Calculated properties

BiNaCs₄Se (space group R3m); HSE06; computed energy gap: 0.17 eV
NiBaO₂ (space group Cmcm); r2SCAN; computed energy gap: 1.50 eV